First-principles data

| crystal | case | theory | remark | result |
|---|---|---|---|---|
| the gas-phase reaction Rh(acac)(chd) + H2 → RhH(chd) + Hacac | acac: acetylacetonato, chd: 1,3-cyclohexadiene | ωB97M-V//PBE0-D3(BJ) | not checked against measurements | molar enthalpy of reaction, Δ_rH_m, at 298 K 167.7 kJ mol⁻¹; Δ_rG (298 K, 1 bar) 142 kJ mol⁻¹; Δ_rG (500 K, 1 bar) 123 kJ mol⁻¹; Δ_rG (700 K, 1 bar) 105 kJ mol⁻¹ |
| gaseous RuF3(OH)⁻ | quartet, anion of: trifluoro(hydroxo)ruthenium | ωB97X-D3(BJ) | - | θ_max(F–Ru–O) 178 deg |
| a-SiO₂ with a surface OH coverage of 4.1 per nm² | reaction O-[C3H9Si]* + Ru(EtCp)2 → O-Ru(EtCp)* + [C3H9Si]EtCp (Ru(EtCp)2 = bis(ethylcyclopentadienyl)ruthenium) at a full inhibitor layer of hexamethyldisilazane (bound by SiMe3(NHSiMe3) + H* → SiC3H9* + SiC3H11N; 2.8 per nm²), less one molecule per cell,, 1.45 nm² surface unit cell | optB88-vdW//r²SCAN+rVV10 | not checked against measurements; one patch of a glass that a learned potential made; the slab has a lower form | reaction energy with the products still adsorbed, referenced to the separated reactants 2.35 eV |
| am-InGaZnO₄ | O atom (bonded to 1 In and 2 Ga; to 1 In, 1 Ga and 1 Zn without the defect; 2.82 Å from the defect) at interstitial H (charge -1; as H on metal; nearest metals Zn at 1.7 Å, In at 2.1 Å, Zn at 2.9 Å, Ga at 3.0 Å and In at 3.2 Å) | r2SCAN | not checked against measurements; a learned potential made the glass; usually not the lowest form at this charge; includes a lasting rearrangement of the glass; without the cell's charged background, about 0.2 eV higher per unit of positive charge; with the core hole its sign may differ | initial-state contribution to the O 1s binding energy shift from the average over O atoms in the defect-free film -0.73 eV; change in the atom's initial-state O 1s binding energy on introducing the defect -0.06 eV |